Formula	Space group	Case	Method	Principal ¹³C hyperfine coupling constant of smallest magnitude [MHz]	¹³C hyperfine principal value A$_{2}$ (intermediate in magnitude) [MHz]	Largest-magnitude principal value of the ¹³C hyperfine tensor [MHz]	Core-polarization correction to the ¹³C Fermi-contact hyperfine coupling [MHz]
4H-SiC	P63mc	interstitial C next to interstitial O, 4H polytype, charge +1, spin 1/2, about Cs symmetry, nucleus: C with 4 Si at 1.79 to 1.91 Å, 2.85 Å from the atom with the most spin, mean of 2 alike	hybrid DFT (HSE06)	20.8	21.3	30.5	-2.71
cubic diamond (carbon)	-	hydrogen interstitial adjacent to a monovacancy, charge -2, spin 1/2, about Cs symmetry, nucleus: C with 3 C at 1.48 to 1.51 Å, with the most spin, mean of 2 alike	hybrid DFT (HSE06)	153	153	278	-46.3